manganese monosulfide (I-4m2, #119), -1% biaxial strain parallel to (001) | r2SCAN+rVV10 | largest on-site spin moment 4.235 μB; vs experiment: unstrained MnS (α, Fm-3m): ordered moment 5 μB (for Mn, 4.2 K)
K4NiCo2O6 (C2/m) | PBE+U | largest on-site spin moment 1.820 μB
NaLiFe2F6 (Amm2, #38), +2% axial strain in the [001] direction | LDA | largest on-site spin moment 3.638 μB
CdMnSeTe (Cm, #8), +1.5% axial strain in the [100] direction | HSE06 | largest on-site spin moment 4.292 μB
CaMn3PtO6 (R-3c) | r2SCAN | largest on-site spin moment 4.510 μB
Cu2MnBr6, sheet, biaxial strain ε∥ = +3% | PBE | largest on-site spin moment 3.397 μB | E(ε) − E(0) 3.800 meV/atom | average in-plane stress (tensile positive) 0.475 N/m
MnCo2B2O6 (Pnnm, #58) | PBE+U | largest on-site spin moment 4.620 μB
ZnMnO3 (I4/mcm, #140) | PBE | largest on-site spin moment 2.095 μB
LiNi2AlO4 (P4/nmm, #129) | r2SCAN | largest on-site spin moment 0.000 μB
FeCo2Nb2O8 (C2/c) | r2SCAN | largest on-site spin moment 3.700 μB
Ba2FeSnO6 (P4/mmm, #123), -2.25% axial strain in the [001] direction | PBE | largest on-site spin moment 3.102 μB
GdNi9Si4 (I4/mcm, #140) | PBE+U | largest on-site spin moment 6.900 μB
HfWTi2O8 (Pmmm, #47) | PBEsol | largest on-site spin moment 0.291 μB
MnC2O6 (P2_1/c, #14), +2.4% biaxial strain parallel to (001) | PBE+D3(BJ) | largest on-site spin moment 2.897 μB | E(ε) − E(0) 0.163 meV/atom | avg. in-plane stress (+ = tension) 0.312 GPa
RbKNiO2 (C2/c, #15) | r2SCAN | largest on-site spin moment 1.590 μB
chromium(III) tantalate (I4_1md, #109), +2.4% biaxial strain parallel to (110) | vdW-DF-C09 | largest on-site spin moment 2.704 μB